Simulation summary

amorphous oxide with a metal composition of In:Ga:Zn = 2:3:1, Ga atom (neighbours O at 1.86, 1.89, 2.01 and 2.17 Å; H at 1.62 Å; nearest metal In at 3.28 Å; 1.62 Å from the defect) at an O vacancy holding one H (charge -1; as H on metal; the missing O was bonded to 2 In and 2 Ga; nearest metals Ga at 1.8 Å, In at 2.4 Å, Ga at 2.5 Å, In at 3.1 Å and In at 3.3 Å) / LAK ΔSCF on r2SCAN geometries (remark: not checked against measurements; a learned potential made the glass; it may ionize in a larger cell; metals trap two of the electrons, and in HSE06 such forms are almost never as stable as charge +1; without the cell's charged background, about 0.2 eV higher per unit of positive charge) / Ga 2p XPS binding energy shift vs. the mean over Ga atoms in the defect-free film: 0.17 eV
amorphous indium gallium oxide with an atomic In:Ga ratio of 1:5, random atom, in the absence of defects / HSE06 ΔSCF on r2SCAN geometries (remark: not checked against measurements; a learned potential made the glass) / mean Ga 2p core-level binding-energy shift over 16 sites (relative to the Ga mean in the defect-free film): -0.02 eV / shift in Ga 2p core-electron binding energy (ΔCEBE) from the Ga average of the film without defects, minimum of 16 sites: -0.53 eV / Ga 2p core-level shift (CLS) from the mean Ga 2p BE of the defect-free film, maximum across 16 sites: 0.30 eV / site-to-site variation (1σ) in the Ga 2p core-level shift across 16 sites: 0.22 eV / mean Ga 2p binding energy of the 7 sites bound to 4 O minus that of all Ga atoms in the defect-free film: 0.05 eV / mean Ga 2p binding energy of the 8 sites bound to 5 O minus that of all Ga atoms in the defect-free film: -0.13 eV
amorphous Ga$_2$O$_3$ (a-Ga$_2$O$_3$), Ga atom (with a share of the trapped electrons; neighbours O at 1.85, 1.88 and 1.92 Å; nearest metal Ga at 2.42 Å; 2.95 Å from the defect) at interstitial H (charge -1; as a hydroxyl; nearest metals Ga at 2.4 Å, Ga at 2.5 Å, Ga at 2.8 Å, Ga at 3.0 Å and Ga at 3.0 Å) / LAK ΔSCF on r2SCAN geometries (remark: not checked against measurements; a learned potential made the glass; metals trap two of the electrons; includes a lasting rearrangement of the glass; without the cell's charged background, about 0.2 eV higher per unit of positive charge) / Ga 2p XPS binding energy shift vs. the mean over Ga atoms in the defect-free film: -0.05 eV
amorphous oxide with a metal composition of In:Ga:Zn = 1:3:2, Ga atom (neighbours O at 1.85, 1.87, 1.92 and 1.97 Å; H at 1.75 Å; nearest metal Zn at 2.86 Å; 1.75 Å from the defect) at interstitial H (charge -1; as H on metal; nearest metals Ga at 1.8 Å, Zn at 1.8 Å, Zn at 2.8 Å, In at 2.9 Å and Ga at 3.1 Å) / HSE06 ΔSCF on r2SCAN geometries (remark: not checked against measurements; a learned potential made the glass; usually not the lowest form at this charge; without the cell's charged background, about 0.2 eV higher per unit of positive charge) / Ga 2p XPS binding energy shift vs. the mean over Ga atoms in the defect-free film: -0.48 eV
amorphous indium gallium oxide with an atomic In:Ga ratio of 1:2, Ga atom (with a share of the trapped electrons; neighbours O at 1.83, 1.92 and 1.98 Å; nearest metal Ga at 2.47 Å; 1.69 Å from the defect) at an O vacancy (charge 0; the missing O was bonded to 2 Ga; nearest metals Ga at 1.6 Å, Ga at 1.7 Å, Ga at 2.6 Å, In at 3.3 Å and In at 3.5 Å) / HSE06 ΔSCF on r2SCAN geometries (remark: not checked against measurements; a learned potential made the glass) / Ga 2p XPS binding energy shift vs. the mean over Ga atoms in the defect-free film: -0.20 eV
SiO$_2$/GaN(1$\bar{1}$00), Ga atom (bonded to 1 O at 1.81 Å and 3 N at 1.85 to 2.00 Å; 1.8 Å from the defect's centre; 0.8 Å into the GaN from the interface) at an N dangling bond (backed by three Ga) (charge -1; 0.8 Å into the GaN from the interface) in a stack / r2SCAN ΔSCF on HSE06 geometries (remark: atoms' shifts narrowly missed their lab check; one small model of the interface) / Ga 2p core-level shift (CLS) referenced to the same atom in the defect-free cell: -1.13 eV
amorphous oxide with a metal composition of In:Ga:Zn = 1:3:6, Ga atom (neighbours O at 1.82, 1.83, 1.85 and 1.87 Å; nearest metal Zn at 3.05 Å), pristine, quenched model 6 / r2SCAN ΔSCF (remark: not checked against measurements; a learned potential made the glass) / Ga 2p XPS binding energy shift vs. the mean over Ga atoms in the defect-free film: -0.28 eV
amorphous Ga-Zn oxide (Ga:Zn = 2:1), Ga atom (neighbours O at 1.81, 1.83 and 1.96 Å; H at 1.68 Å; nearest metal Ga at 2.85 Å; 1.68 Å from the defect) at an O vacancy holding two H (charge +2; as one H on metal and a hydroxyl; the missing O was bonded to 2 Ga and 1 Zn; nearest metals Ga at 1.8 Å, Ga at 1.9 Å, Zn at 3.2 Å, Ga at 3.4 Å and Ga at 3.5 Å) / LAK ΔSCF on r2SCAN geometries (remark: not checked against measurements; a learned potential made the glass; without the cell's charged background, about 0.2 eV higher per unit of positive charge) / Ga 2p XPS binding energy shift vs. the mean over Ga atoms in the defect-free film: 0.55 eV
amorphous InGaZnO$_4$ (a-InGaZnO$_4$), Ga atom (with a share of the trapped electrons; neighbours O at 1.85, 1.93 and 1.94 Å; nearest metal Zn at 2.40 Å; 1.7 Å from the defect) at an O vacancy holding one H (charge -1; as H on metal; the missing O was bonded to 1 In, 1 Ga and 1 Zn; nearest metals Ga at 1.7 Å, Zn at 1.7 Å, In at 2.4 Å, Ga at 2.6 Å and In at 2.9 Å) / r2SCAN ΔSCF (remark: not checked against measurements; a learned potential made the glass; it may ionize in a larger cell; metals trap two of the electrons, and in HSE06 such forms are almost never as stable as charge +1; without the cell's charged background, about 0.2 eV higher per unit of positive charge) / Ga 2p XPS binding energy shift vs. the mean over Ga atoms in the defect-free film: -1.14 eV
amorphous gallium zinc oxide with an atomic Ga:Zn ratio of 1:5, Ga atom (with a share of the trapped electrons; neighbours O at 1.91, 1.98 and 1.99 Å; nearest metal Zn at 2.44 Å; 1.62 Å from the defect) at an O vacancy holding one H (charge -1; as H on metal; the missing O was bonded to 1 Ga and 3 Zn; nearest metals Ga at 1.6 Å, Zn at 1.8 Å, Zn at 2.1 Å, Zn at 2.7 Å and Ga at 3.2 Å) / HSE06 ΔSCF on r2SCAN geometries (remark: not checked against measurements; a learned potential made the glass; metals trap two of the electrons, and in HSE06 such forms are almost never as stable as charge +1; without the cell's charged background, about 0.2 eV higher per unit of positive charge) / Ga 2p XPS binding energy shift vs. the mean over Ga atoms in the defect-free film: -0.42 eV